- SiO2: α-quartz with 2 H added, in charge state +2, structure e237aa: PBEsol total energy change from the initial state -0.45 eV
- Si: silicon with 1 C, 1 O, 1 Si and 1 H added, structure 08048a: PBEsol total energy change from the initial state -0.07 eV
- GaN: GaN with 1 C and 1 Mg added, and 2 Ga and 1 N removed, in charge state −2, structure 14e34b: PBEsol total energy change from the initial state 1.06 eV
- MoS2: monolayer MoS2 with 1 Cl, 1 N and 1 H added, and 1 S removed, structure 913f02: PBEsol total energy change from the initial state -1.70 eV